With r2SCAN meta-GGA, we obtain for PbSn₃O₈ (P2) a density ρ of 7.75 g cm⁻³ and an atomization energy per atom of 4.52 eV/atom.
Measurements on LiAlO2 (R-3m) find a density of 3.401 g/cm³ (α). With r2SCAN meta-GGA, we obtain for α-LiAlO2 (R-3m) a density ρ of 3.43 g cm⁻³, an E_hull (compound itself excluded from the hull) of -86 meV/atom and an atomization energy per atom of 5.68 eV/atom.
Calculations on Rb2Sc6Te9 (P63/mcm) with r²SCAN+rVV10 yield a density ρ of 4.78 g cm⁻³, an E_hull (compound itself excluded from the hull) of 25 meV/atom, an atomization energy per atom of 4.35 eV/atom and a N(E_F) of 0.43 per eV per atom.
Calculations on Ba₅Ta₂₄O₆₃(BO₃) (P1) with r2SCAN meta-GGA yield a density ρ of 7.85 g cm⁻³, an atomization energy per atom of 7.23 eV/atom and a N(E_F) of 0.114 per eV per atom.
Calculations on Pt₃Cu₄Be₁₆Ge (R3m) with r2SCAN meta-GGA yield a density ρ of 7.76 g cm⁻³, an E_hull (compound itself excluded from the hull) of 59 meV/atom, an atomization energy per atom of 4.37 eV/atom and a N(E_F) of 0.11 per eV per atom.
With r2SCAN meta-GGA, we obtain for EuTl₃ (P6₃/mmc) a density ρ of 11.14 g cm⁻³, an E_hull (compound itself excluded from the hull) of 6 meV/atom, an atomization energy per atom of 2.46 eV/atom and a N(E_F) of 0.66 per eV per atom.
Calculations on V₂RuAu (P4/nmm) with r2SCAN meta-GGA yield a density ρ of 11.35 g cm⁻³, an E_hull (compound itself excluded from the hull) of 71 meV/atom, an atomization energy per atom of 4.98 eV/atom and a N(E_F) of 0.56 per eV per atom.
Calculations on Ti₃C (P-6m2) with DFT (PBEsol) yield a density ρ of 4.65 g cm⁻³, an E_hull (compound itself excluded from the hull) of 46 meV/atom and a N(E_F) of 0.71 per eV per atom.